DFT results

Within rev-vdW-DF2//r²SCAN+rVV10, initially bare Si(100), with buckled dimers (p(2×2)), after adsorbing 3.4 S per nm² (1.18 nm² cell) (remark: a rebuilt layer, which a real surface needn't reach; r2SCAN+rVV10 missed its lab check on level shifts) is found to have a shift of the vacuum level from the unmodified surface (against the potential deep in the slab) of 0.57 eV.